{"formula": "anatase TiO2 with 3 Si for Ti in 8 formula units", "case": "one quasi-random cell, stress-free, space group P2, the ideal anatase cell's axes a ≤ b", "xc": "PBEsol on r²SCAN+rVV10 geometries", "remark": "not checked against measurements", "mean Born effective charge of Si along a [e]": 4.84, "mean Born effective charge of Si along b [e]": 4.84, "mean Born effective charge of Si along c [e]": 4.31, "mean Born effective charge of Ti along a [e]": 5.56, "mean Born effective charge of Ti along b [e]": 5.56, "mean Born effective charge of Ti along c [e]": 5.36}